Computed values

LAK gives InSc2AlO6 (Cm) (remark: doubtful) a hole effective mass m_h* harmonically averaged over directions of 3.876 m₀.